{"formula": "titanium atom replacing sulfur in a free-standing 2H-MoS2 monolayer", "xc": "dielectric-dependent range-separated hybrid r2SCAN", "most stable charge with Fermi level in mid gap [e]": 0.00, "highest stable charge [e]": 1, "lowest stable charge [e]": -1}
{"formula": "a vacancy of Se in free-standing monolayer WSe2 (2H) under 2% biaxial compression", "xc": "dielectric-dependent range-separated hybrid r2SCAN", "most stable charge with Fermi level in mid gap [e]": 0.00, "highest stable charge [e]": 0.00, "lowest stable charge [e]": -1}
{"formula": "iodine atom replacing sulfur in a free-standing 2H-WS2 monolayer", "xc": "HSE06", "remark": "a further charge may be stable", "most stable charge with Fermi level in mid gap [e]": 1, "highest stable charge [e]": 1, "lowest stable charge [e]": 0.00}